SrSixGe1−xO3 (x = 0.875) (C2/c, #15), random alloy / r2SCAN / ΔH_mix: 1.3 meV per atom / ΔH_mix/[x(1 − x)]: 0.060 eV per shared site / ρ: 3.74 g/cm3 / relative volume of mixing ΔV_mix/V_Vegard: 0.0 %
GexY1−xTe (x = 0.733) (Fm-3m, #225), random alloy / r2SCAN+rVV10 (remark: The cell didn't keep the structure that is given, since its atoms moved up to 1.3 Å from their sites, so its values are those of a distorted form) / ΔH_mix: -15.7 meV per atom / ΔH_mix/[x(1 − x)]: -0.161 eV per shared site / ρ: 5.88 g/cm3 / relative volume of mixing ΔV_mix/V_Vegard: 7.2 %
HfxW1−xSe2 (x = 0.762) (P-3m1, #164), random alloy / r2SCAN+rVV10 / ΔH_mix: 24.5 meV per atom / ΔH_mix/[x(1 − x)]: 0.405 eV per shared site / net spin magnetic moment per atom: 0.03 Bohr magnetons per atom / ρ: 7.74 g/cm3 / relative volume of mixing ΔV_mix/V_Vegard: 0.1 %
NbxGd1−xB2 (x = 0.25) (P6/mmm, #191), random alloy / r2SCAN / ΔH_mix: -5.8 meV per atom / ΔH_mix/[x(1 − x)]: -0.093 eV per shared site / net spin magnetic moment per atom: 1.80 Bohr magnetons per atom / ρ: 7.83 g/cm3 / relative volume of mixing ΔV_mix/V_Vegard: -0.7 %
Lu0.5Dy1.5O3 (Ia-3), random alloy / r2SCAN / ΔH_mix: 2.0 meV per atom / ΔH_mix/[x(1 − x)]: 0.027 eV per shared site / ρ: 8.61 g/cm3 / relative volume of mixing ΔV_mix/V_Vegard: 0.0 %
ZnGe(As1−xPx)2 (x = 0.893) (I-42d, #122), random alloy / r2SCAN / ΔH_mix: 2.3 meV per atom / ΔH_mix/[x(1 − x)]: 0.048 eV per shared site / ρ: 4.31 g/cm3 / relative volume of mixing ΔV_mix/V_Vegard: 0.0 %
HfxSc1−xB2 (x = 0.25) (P6/mmm, #191), random alloy / r2SCAN / ΔH_mix: -5.6 meV per atom / ΔH_mix/[x(1 − x)]: -0.089 eV per shared site / ρ: 5.54 g/cm3 / relative volume of mixing ΔV_mix/V_Vegard: -0.1 %
AlxRu1−xP (x = 0.733) (F-43m, #216), random alloy / r2SCAN / ΔH_mix: 156.1 meV per atom / ΔH_mix/[x(1 − x)]: 1.597 eV per shared site / net spin magnetic moment per atom: 0.00 Bohr magnetons per atom / ρ: 3.26 g/cm3 / relative volume of mixing ΔV_mix/V_Vegard: 0.7 %